Simulation summary

| Crystal | Space group | System | Theory | Result |
|---|---|---|---|---|
| (100)-oriented IrCo₅Ni surface | I4mm, #107 | 5.1 Å film | HSE06 hybrid DFT | calculated band gap 0.0 eV |
| HfWSi | Pnma, #62 | Mo atom occupying a W lattice site, 25% Mo | WC | density of states within about 0.4 eV of the Fermi level 0.418 states/eV per atom |